Simulation summary

Calculations on the S–vacancy complex (S_{N}–Vac_{Al}) in AlN (charge 0, spin 1, about Cs symmetry, nucleus: N with 4 Al at 1.89 to 1.90 Å, 2.9 Å from the atom with the most spin, mean of 2 alike, the lower in isotropic coupling's size of 2 such) with DFT-HSE06 yield a nitrogen-14 hyperfine interaction tensor eigenvalue closest to zero of 0.82 MHz, an intermediate-magnitude principal value of the ¹⁴N hyperfine tensor of 0.83 MHz, a largest-magnitude principal value of the ¹⁴N hyperfine tensor of 3.55 MHz and a part of the ¹⁴N hyperfine constant a_iso due to core-electron spin polarization of -0.81 MHz.